Crystal  Case  Theory  Result
gas-phase protolysis Sc(MeCp)3 + CH3OH → Sc(CH3O)(MeCp)2 + MeCpH  MeCpH: 1-methylcyclopentadiene  ωB97X-D3(BJ)  activation entropy at 298 K and 1 bar (from separated reactants, singlet path) -177.5 J/(mol K); zero-point contribution to the activation enthalpy (from separated reactants, singlet path) -7.9 kJ/mol
homogeneous gas-phase protolytic reaction between Si(OCH3)4 and CH3CH2OH producing Si(OCH2CH3)(OCH3)3 and CH3OH  -  ωB97X-D3(BJ)  activation entropy at 298 K and 1 bar (from separated reactants, singlet path) -202.7 J/(mol K); zero-point contribution to the activation enthalpy (from separated reactants, singlet path) 0.2 kJ/mol
AlF3 + SiHCl → Al(SiHClF)F2 (insertion, gas phase)  -  ωB97X-D3(BJ)  activation entropy at 298 K and 1 bar (from separated reactants, singlet path) -149.0 J/(mol K); zero-point contribution to the activation enthalpy (from separated reactants, singlet path) 5.8 kJ/mol
the gas-phase protolysis MoCp2Cl2 + HCl → MoCpCl3 + CpH  -  ωB97X-D3(BJ)  activation entropy at 298 K and 1 bar (from separated reactants, triplet path) -138.6 J/(mol K); zero-point contribution to the activation enthalpy (from separated reactants, triplet path) -6.6 kJ/mol
homogeneous gas-phase protolytic reaction between W(NH2)Cl5 and NH3 producing W(NH2)2Cl4 and HCl  -  ωB97X-D3(BJ)  activation entropy at 298 K and 1 bar (from separated reactants, singlet path) -161.9 J/(mol K); zero-point contribution to the activation enthalpy (from separated reactants, singlet path) -0.7 kJ/mol
gas-phase reaction Hf(CH3O)(MeCp)2(CH3) + cyclo[OSiH2OSiH2OSiH2] → Hf(OSiH2OSiH2OSiH2(cyclo[C(CH3)CHCHCHCH]))(CH3O)(MeCp)(CH3)  second reactant: a molecular model of a siloxane ring of three Si; surface modeled: silica  ωB97X-D3(BJ)  activation entropy at 298 K and 1 bar (from separated reactants, singlet path) -207.1 J/(mol K); zero-point contribution to the activation enthalpy (from separated reactants, singlet path) 3.1 kJ/mol
the gas-phase ligand exchange W(CH3)6 + BH3 → WH(CH3)5 + BH2CH3  -  ωB97X-D3(BJ) (ωB97X-V for some structures)  activation entropy at 298 K and 1 bar (from separated reactants, singlet path) -145.0 J/(mol K); zero-point contribution to the activation enthalpy (from separated reactants, singlet path) 7.8 kJ/mol
gas-phase oxidative addition of HI to IrH(CO)3 to form IrH2I(CO)3  -  ωB97X-D3(BJ)  activation entropy at 298 K and 1 bar (from separated reactants, singlet path) -141.3 J/(mol K); zero-point contribution to the activation enthalpy (from separated reactants, singlet path) 3.4 kJ/mol
gas-phase ligand exchange between SiBr4 and TiCl4 to form SiBr3Cl and TiBrCl3  -  ωB97X-D3(BJ)  activation entropy at 298 K and 1 bar (from separated reactants, singlet path) -167.8 J/(mol K); zero-point contribution to the activation enthalpy (from separated reactants, singlet path) 1.8 kJ/mol